Formula & Space group & Functional & Result \\
\hline
AlLa & No. 63 & PBE & density 4.67 g/cm3; cohesive energy Ec 4.18 eV per atom; DOS at the Fermi level 1.01 per eV per atom \\
IrZrSb & No. 216 & r2SCAN+D4 & density 10.69 g/cm3; energy above the lowest-energy combination of other phases -343 meV per atom \\
Cu₁₃Sr₂Ba₂ & No. 191 & PBE & density 5.32 g/cm3; cohesive energy Ec 3.12 eV per atom; DOS at the Fermi level 0.48 per eV per atom \\
Bi₂CeCaO₆ & No. 2 & r²SCAN & density 7.18 g/cm3; cohesive energy Ec 5.13 eV per atom \\